Calculated properties

Pb2GdAl3O8 (space group Pn-3m), 155Gd Mössbauer spectrum | r²SCAN | isomer shift δ at the Gd site referred to a source embedded in SmPd$_{3}$: 0.60 mm/s | Gd Mössbauer quadrupole coupling constant e²qQ: -8.30 mm/s | zz component of the Gd electric-field-gradient tensor in its principal axis system: -18.8 ×10²¹ V/m² | η of the EFG at Gd: 0.00
Gd$_{3}$CoAl$_{3}$Ge$_{2}$ (space group P$\bar{6}$2m), 155Gd Mössbauer effect | r²SCAN | isomer shift δ at the Gd site referred to a source embedded in SmPd$_{3}$: 0.41 mm/s | Gd Mössbauer quadrupole coupling constant e²qQ: -1.52 mm/s | zz component of the Gd electric-field-gradient tensor in its principal axis system: -3.45 ×10²¹ V/m² | η of the EFG at Gd: 0.52
GdCuAs$_{2}$ (space group P4/nmm), 155Gd Mössbauer effect | r²SCAN | isomer shift δ at the Gd site referred to a source embedded in SmPd$_{3}$: 0.61 mm/s | Gd Mössbauer quadrupole coupling constant e²qQ: 0.97 mm/s | zz component of the Gd electric-field-gradient tensor in its principal axis system: 2.21 ×10²¹ V/m² | η of the EFG at Gd: 0.00
LaGd$_{2}$Mg$_{3}$Ir$_{2}$Pt (space group Amm2), 155Gd Mössbauer effect | r²SCAN | isomer shift δ at the Gd site referred to a source embedded in SmPd$_{3}$: 0.17 mm/s | Gd Mössbauer quadrupole coupling constant e²qQ: 2.39 mm/s | zz component of the Gd electric-field-gradient tensor in its principal axis system: 5.44 ×10²¹ V/m² | η of the EFG at Gd: 0.92
Gd$_{2}$SCl$_{4}$ (space group C2/c), 155Gd Mössbauer effect | r²SCAN | isomer shift δ at the Gd site referred to a source embedded in SmPd$_{3}$: 0.60 mm/s | Gd Mössbauer quadrupole coupling constant e²qQ: 4.50 mm/s | zz component of the Gd electric-field-gradient tensor in its principal axis system: 10.2 ×10²¹ V/m² | η of the EFG at Gd: 0.82
RbGd2CuSeS3 (space group Cmcm), 155Gd Mössbauer spectrum | r²SCAN | isomer shift δ at the Gd site referred to a source embedded in SmPd$_{3}$: 0.56 mm/s | Gd Mössbauer quadrupole coupling constant e²qQ: 1.39 mm/s | zz component of the Gd electric-field-gradient tensor in its principal axis system: 3.15 ×10²¹ V/m² | η of the EFG at Gd: 0.23
RbGdZnS$_{3}$ (space group Cmcm), 155Gd Mössbauer effect | r2SCAN+rVV10 | isomer shift δ at the Gd site referred to a source embedded in SmPd$_{3}$: 0.50 mm/s | Gd Mössbauer quadrupole coupling constant e²qQ: 3.45 mm/s | zz component of the Gd electric-field-gradient tensor in its principal axis system: 7.84 ×10²¹ V/m² | η of the EFG at Gd: 0.40
Gd$_{2}$(C$_{2}$O$_{4}$)(HPO$_{3}$)$_{2}$·4H$_{2}$O (space group P$\bar{1}$), 155Gd Mössbauer effect | r²SCAN | isomer shift δ at the Gd site referred to a source embedded in SmPd$_{3}$: 0.58 mm/s | Gd Mössbauer quadrupole coupling constant e²qQ: 2.23 mm/s | zz component of the Gd electric-field-gradient tensor in its principal axis system: 5.07 ×10²¹ V/m² | η of the EFG at Gd: 0.85
Li$_{2}$GdYF$_{8}$ (space group I$\bar{4}$), 155Gd Mössbauer effect | r²SCAN | isomer shift δ at the Gd site referred to a source embedded in SmPd$_{3}$: 0.60 mm/s | Gd Mössbauer quadrupole coupling constant e²qQ: -3.17 mm/s | zz component of the Gd electric-field-gradient tensor in its principal axis system: -7.19 ×10²¹ V/m² | η of the EFG at Gd: 0.00
GdNpSe$_{4}$ (space group Imm2), 155Gd Mössbauer effect | r2SCAN+rVV10 | isomer shift δ at the Gd site referred to a source embedded in SmPd$_{3}$: 0.58 mm/s
SmGdV$_{2}$O$_{8}$ (space group I$\bar{4}$m2), 155Gd Mössbauer effect | r²SCAN | isomer shift δ at the Gd site referred to a source embedded in SmPd$_{3}$: 0.61 mm/s | Gd Mössbauer quadrupole coupling constant e²qQ: 2.13 mm/s | zz component of the Gd electric-field-gradient tensor in its principal axis system: 4.83 ×10²¹ V/m² | η of the EFG at Gd: 0.00
Gd$_{3}$Os$_{4}$Ge$_{13}$ (space group Pm$\bar{3}$n), 155Gd Mössbauer effect | r²SCAN | isomer shift δ at the Gd site referred to a source embedded in SmPd$_{3}$: 0.56 mm/s | Gd Mössbauer quadrupole coupling constant e²qQ: 8.71 mm/s | zz component of the Gd electric-field-gradient tensor in its principal axis system: 19.8 ×10²¹ V/m² | η of the EFG at Gd: 0.00